We ran r2SCAN on SrZnOTe in R3m and found that its ρ_calc is 5.25 g cm⁻³, its energy relative to competing phases is 2 meV per atom and its atomization energy per atom is 3.92 eV/atom.
When Ti7Pd9Sb9 in C2 is calculated with r2SCAN, the ρ_calc is 8.12 g cm⁻³, the energy relative to competing phases is 128 meV per atom, the atomization energy per atom is 4.23 eV/atom and the DOS at EF is 0.51 per eV per atom.
When Tl2MgTe2 in P-3m1 is calculated with r2SCAN+rVV10, the ρ_calc is 7.18 g cm⁻³, the energy relative to competing phases is 61 meV per atom, the atomization energy per atom is 2.86 eV/atom and the DOS at EF is 0.07 per eV per atom.
As measured, TlCaCl3 (phase not stated) has a density of 3.77 g/cm³. We ran r2SCAN+rVV10 on orthorhombic perovskite TlCaCl3 in Pnma and found that its ρ_calc is 4.27 g cm⁻³, its energy relative to competing phases is 8 meV per atom and its atomization energy per atom is 3.88 eV/atom.